DFT results

[PET-OMat-S (machine-learned potential)] rhombohedral FePd (space group R3̄m), -3% (101̄0) biaxial strain, out-of-plane dimension fixed: energy relative to the unstrained cell = 24.83 meV/atom, mean in-plane stress, positive in tension = -3.695 GPa
[AM05] Sn2GeSiO8 (space group Cmm2), +1% biaxial strain in the (001) plane: mean electron mass = 0.20 m_e